First-principles data

At the r²SCAN0 level, AgBiF4 [Cm] (no spin) shows an atomic volume of 15.2 Å³ per atom.
According to r2SCAN, Tm₂Ru₂Sn [C2/c] has a bulk modulus B_0 of 114 GPa.
According to r2SCAN, LaAl₃ [Cmcm] has an atomic volume of 22.6 Å³ per atom.
At the HSE06 level, Tm2GeO5 [C2/c] shows an atomic volume of 13.7 Å³ per atom.
According to HSE06, GaAlO₃ [Pna2₁] has an atomic volume of 9.5 Å³ per atom.
At the r²SCAN+rVV10 level, a (211)-oriented surface of Ru₂VGe [Fm3̄m] shows a surface energy σ of 2.51 J m-2.
At the r²SCAN+rVV10 level, a (201)-oriented surface of K₃BiTe₃ [P2₁3] shows a surface energy σ of 0.33 J m-2.
According to r2SCAN, CsSrRuIr3Si2As2 [Pmm2] has a bulk modulus B_0 of 70 GPa.
At the HSE06 level, Ge31As12 [R32] shows a computed band gap of 1.57 eV.
According to r2SCAN, CeZr₃C₂N₂ [R3̄m] has an E_form of -1.44 eV atom⁻¹.
At the r²SCAN+rVV10 level, CsSi3P3 [C2/m] shows a shear modulus of 28 GPa and a modulus of elasticity in tension of 69 GPa.
According to r2SCAN, Ba₇Sr₆Hg(O₂)₁₄ [P1̄] has an ion-clamped dielectric constant (r²SCAN) of 3.42.
According to r2SCAN, Hf4CN2 [C2/m] has a net magnetization of 0.00 μ_B/atom.
According to r2SCAN, a (112)-oriented surface of Pt₅AgSn₂ [P4/mmm] (slab: large) has a DFT-r2SCAN H₂O adsorption energy of -0.36 eV, a DFT-r2SCAN NH₃ adsorption energy of -0.72 eV and a r²SCAN relative adsorption energy ΔΔE_ads(H₂O − NH₃) of 0.36 eV.
According to r2SCAN, Ru5ZnAl7 [Cmmm] has a net magnetization of 0.00 μ_B/atom.
At the r²SCAN+rVV10 level, Pt₉Ge₂As₆ [Fm3̄m] shows an atomic volume of 19.5 Å³ per atom.
At the r2SCAN level, NbGaSi [Cmcm] shows a bulk modulus B_0 of 159 GPa.
According to r²SCAN+rVV10, CsGdO₂ [P6₃/mmc] has a volumetric mass density of 7.12 g/cc, a ΔE vs. competing phases of -72 meV per atom and a crystal binding energy relative to isolated atoms of 5.58 eV atom⁻¹.
At the r2SCAN level, Sc₅In₇Sn₈ [P4/m] shows a bulk modulus B_0 of 65 GPa.
At the r²SCAN+rVV10 level, Cd2TeS [P-4m2] shows a computed band gap of 0.91 eV.
According to PBEsol, a (022̄1)-oriented surface of PbNb₂O₆ [R3m] (remark: perhaps lowered by a distortion) has a surface energy σ of 0.68 J m-2.
According to r²SCAN+rVV10, a (012)-oriented surface of GeF₂ [P2₁2₁2₁] has a surface energy σ of 0.26 J m-2.
According to r²SCAN, against HSE06's band edges, a P substitutional on S in BaZnS₂ [Pnma] has a depth of the donor charge transition level from the CBM of 2.21 eV, an acceptor energy level E_A measured from the top of the valence band of 1.20 eV and a deepest defect level measured from the nearest band edge of 1.20 eV.
At the r2SCAN level, the (0001) surface of CdHf2Zr2N3 [P63/mmc] shows a surface energy σ of 1.57 J m-2.
At the r2SCAN level, the (001) surface of GaZr4Sn3Te2Se2 [P21/m] shows a F adsorption energy (r2SCAN) of -0.82 eV.
According to r²SCAN, against HSE06's band edges, a Na substitutional on Sr in double perovskite Sr₂AlNbO₆ has a dopant acceptor level above the VBM of 0.47 eV and a deepest defect level measured from the nearest band edge of 0.47 eV.
According to LDA, BaYbO2 [R-3m] (remark: the magnetic order is undecided) has a largest site-resolved magnetic moment of 0.21 μB, a magnetization of 0.03 T, a magnitude of the spin polarisation P at the Fermi energy of 83 % and an energy of the lowest non-ferromagnetic order relative to the ferromagnetic state of 0.0 meV per magnetic atom.
At the r2SCAN level, Rb₅AgP₂ [R3̄m] shows an E_form of -0.34 eV atom⁻¹.
At the r2SCAN level, Ca₄TaO₄ [P4/nmm] shows an E_form of -2.75 eV atom⁻¹.
At the r²SCAN+U+rVV10 level, CrRhCl6 [R3] shows a volumetric mass density of 3.48 g/cc.
At the r2SCAN level, the (11-2) surface of ScZr4Co2Ni3Sn5 [C2] shows a surface energy σ of 1.71 J m-2.
According to r²SCAN+rVV10, a (011̄)-oriented surface of SrPd(SO₃)₂ [P1̄] has an E_vac − E_VBM of 7.28 eV.